Calculated properties

When Al substituting for Cd (site 4 of 5) in Cd7HgS7Se (Cm) (1 in 14) is calculated with HSE (remark: doubtful: it includes the strain energy of another functional's geometry), the substitution energy is 0.14 eV.

We ran HSE on Re on the Hg site in cinnabar (HgS) (P3221) (1/12 substitution) and found that its net spin moment of the cell is 1 μB and its largest spin moment on one atom is 0.902 μB.

When Te on the S site (site 2 of 2) in monoclinic Sn2S3Se (C2) (1/18 substitution) is calculated with TASK, the computed widest gap near the Fermi level is 2.487 eV and the computed gap between filled and empty levels is 2.487 eV.

We ran HSE on a (100)-oriented orthorhombic AlGaAsSb surface (Pmm2) (6.3 Å thin film) and found that its electron affinity is 4.67 eV.

When cubic Pb4Rh4TiHf3Li4 (P-43m) is calculated with LAK, the formation energy is -0.41 eV per atom.

When rhombohedral Al5Ga2Sb7 (R3m) is calculated with r²SCAN, the formation energy is -0.26 eV per atom.

We ran rev-vdW-DF2 on Hf on the Ti site in rhombohedral NiCo3Ti2 (R-3m) (1/8 substitution) and found that its spin polarisation near the Fermi level is -21.34 %, its net spin moment of the cell is 7.244 μB and its largest spin moment on one atom is 0.794 μB.

We ran BEEF-vdW on Al substituting for Ga (4-fold site) in Sr2Zn4Ga3Ge (C222) (1 in 9) (remark: doubtful: it includes the strain energy of another functional's geometry) and found that its substitution energy is 0.19 eV.

When orthorhombic ZnBeS2 (Pmn21) is calculated with PET-OMat-S (machine-learned potential) (remark: without LO-TO splitting), the highest zone-center phonon frequency is 572 cm⁻¹.

We ran LDA on a (100)-oriented tetragonal SnCuAg2Te4 surface (I-42m) (12.2 Å thin film) and found that its density of states within about 0.2 eV of the Fermi level is 0.421 states/eV per atom.

When a neutral N interstitial in Mg2Sc6C (Fm-3m) (36-atom cell) is calculated with GGA-PBEsol (remark: doubtful: the average over energy may be far from the value at the Fermi level itself, and can even change the other way), the density of states within about 0.4 eV of the Fermi level is 1.111 states/eV per atom.

We ran r²SCAN on Ga on the Zn site in rhombohedral TiZnF6 (R-3) (1/4 substitution) and found that its lattice constant a is 5.098 Å, its lattice constant c is 13.52 Å, its mean distance from the doped site to its 6 nearest neighbours is 1.897 Å and its change in volume per atom is -1.857 %.